Calculated properties

| formula | system | functional | remark | shortest Si-Co bond distance [Å] | maximum Si–Co bond length [Å] | bonded Si–Si distance [Å] | length of the Si-O bond to the adsorbed species [Å] |
|---|---|---|---|---|---|---|---|
| CoSi2(111) without adsorbates, its outer trilayer consisting of one Co plane between two Si planes | surface Si atom (bonded to 3 Co and Si, and to O of the adsorbate; 1.3 Å below the adsorbate-free surface's top heavy atom) beside adsorbed atomic O, surface concentration Γ = 0.91 nm⁻² | r2SCAN+rVV10 | a bond of the surface opens | 2.27 | 2.34 | 2.53 | 1.75 |